Computed values

DFT-PBE predicts that ZrWC₂ [P-6m2, hexagonal] (remark: doubtful: it includes the strain energy of another functional's geometry) has a formation energy of -0.14 eV atom⁻¹.

DFT-r2SCAN gives ordered Si₀.₆₂₅Ge₀.₃₇₅ [P-43m, cubic] a formation energy of 0.02 eV atom⁻¹.

DFT-r2SCAN gives TiVSiGe [Pmm2, orthorhombic] a formation energy of -0.33 eV atom⁻¹.

SevenNet-l3i5+D3(BJ) (machine-learned potential) predicts that a two-dimensional crystal of MgSn₅O₆ [Pmm2, orthorhombic] (1 layer) (remark: doubtful: it relaxed to a cell whose proportions differ from the given one's by over 8%) has a formation energy of -1.42 eV atom⁻¹.